DFT results

We ran optB88-vdW on rev-vdW-DF2 geometries on an ordered monolayer of the phosphonic acid C12H24F3O3P (R-PO(OH)2 → RPO3H* + ½ H2, R = 12,12,12-trifluorododecyl) on clean nickel (111) surface (remark: this kind of calculation missed its lab check) and found that its surface density that minimises the energy per adsorbed molecule (3.21, 3.85 and 4.81 compared) is 3.21 molecules/nm².
We ran optB88-vdW on rev-vdW-DF2 geometries on an ordered monolayer of the carboxylic acid C5H10O2 (R-COOH → RCOO* + H*, R = butyl, H* on a surface anion) on bare tetragonal SrTiO3(001), SrO-ended (remark: this kind of calculation missed its lab check) and found that its more stable of the coverages 3.3 and 4.95 by energy per molecule is 3.30 molecules/nm².
When an ordered monolayer of the thiol C11H24OS (R-SH → RS* + ½ H2, R = 11-hydroxyundecyl) on clean rhodium (111) surface is calculated with r2SCAN+rVV10 on rev-vdW-DF2 geometries (remark: this kind of calculation missed its lab check), the surface density that minimises the energy per adsorbed molecule (4.02, 4.6 and 5.36 compared) is 4.02 molecules/nm².
When an ordered monolayer of the alcohol C12H26O (R-OH → RO* + H*, R = dodecyl, H* on a surface anion) on bare m-ZrO2(001) surface is calculated with r2SCAN+rVV10 on rev-vdW-DF2 geometries (remark: this kind of calculation missed its lab check; at one density or more, includes a rearrangement of the surface), the more stable of the coverages 2.48 and 3.73 by energy per molecule is 3.73 molecules/nm².
When an ordered monolayer of the sulfonic acid C18H38O3S (R-SO3H → RSO3* + ½ H2, R = octadecyl) on clean iridium (111) surface is calculated with optB88-vdW on rev-vdW-DF2 geometries (remark: this kind of calculation missed its lab check), the surface density that minimises the energy per adsorbed molecule (3.93, 4.49 and 5.24 compared) is 3.93 molecules/nm².